Computed values

## Rb$_{2}$CaSn$_{2}$Se$_{4}$ [C2/m]
PBEsol results
remark: without LO-TO splitting
ω$_{max}$(Γ): 213 1/cm

## AuAg4 [R-3m]
EAM (force field) results
remark: without LO-TO splitting
ω$_{max}$(Γ): 164 1/cm

## AgCuZn$_{2}$ [I-4m2]
PBEsol results
remark: without LO-TO splitting
ω$_{max}$(Γ): 196 1/cm

## InSnSb [R3m]
PBEsol results
remark: without LO-TO splitting
ω$_{max}$(Γ): 131 1/cm

## Al$_{3}$PAs$_{2}$ [Cmc2$_{1}$]
PBEsol results
remark: without LO-TO splitting
ω$_{max}$(Γ): 421 1/cm

## ScRhCu$_{2}$ [I4/mmm]
LDA results
remark: without LO-TO splitting
ω$_{max}$(Γ): 275 1/cm

## V$_{2}$Pt$_{3}$ [I4/mmm]
PBEsol results
remark: without LO-TO splitting
ω$_{max}$(Γ): 309 1/cm

## Sc2SnO2 [I4/mmm]
r2SCAN results
remark: without LO-TO splitting
ω$_{max}$(Γ): 625 1/cm